Computed values

| Crystal | Space group | Case | Functional | Remark | Result |
|---|---|---|---|---|---|
| LiIn | No. 221 | same cell size and shape as LiAg | DFT (PBEsol) | - | ρ(300 K) 5 μΩ-cm |
| rock-salt magnesium sulfide | No. 225 | +1% (001) biaxial strain | DFT (PBE) | - | hole effective mass (harmonic mean over directions) 0.499 mₑ |
| rock-salt HfC | Fm-3m | - | SevenNet-l3i5 (machine-learned potential) | - | volume 13 Å³ per atom |
| NaInSe2 | No. 166 | +3.6% (0001) biaxial strain | PET-MAD-S 1.6+D3(BJ) (machine-learned potential) | - | strain energy 19.72 meV atom⁻¹; average in-plane stress (σxx + σyy)/2 (tensile > 0) 3.571 GPa |
| YAlNAs | No. 156 | - | DFT (PBEsol) | - | minimum optical phonon frequency ω_min at the Γ point (imaginary modes negative) 113.7 cm-1 |
| CrB-type yttrium monosilicide | - | - | DFT (PBEsol) | doubtful | mean Fermi speed 4.296 10⁵ m/s |
| LiRuAl2 | No. 225 | - | DFT (PBEsol) | - | elastic stiffness c44 106.7 GPa; ν (Hill average) 0.287; longitudinal sound velocity vl (polycrystalline) 6.587 km/s; transverse wave speed cT in a polycrystalline solid 3.598 km/s; Debye temperature ΘD from the average sound velocity 503.4 K |
| PbZnS2 | No. 115 | - | PET-OMat-S (machine-learned potential) | - | elastic stiffness c11 61.40 GPa; elastic stiffness c12 28.29 GPa; elastic stiffness c13 43.79 GPa; elastic stiffness c33 75.46 GPa; elastic stiffness c44 -21.87 GPa |